cubic elemental silicon (Fd-3m), interstitial Ti at the full screw dislocation core, Burgers vector 1/2⟨110⟩, line along ⟨110⟩, core structure: glide set, reconstructed with a double period, one defect per 15.4 Å of line / HSE06 on r2SCAN geometries (remark: the same calculation in r2SCAN missed its lab check) / E_b to the dislocation (E_b > 0 attractive), E_F − E_VBM = 0.22 eV: 0.43 eV / E_b to the dislocation (E_b > 0 attractive), E_F − E_VBM = 0.95 eV: 0.78 eV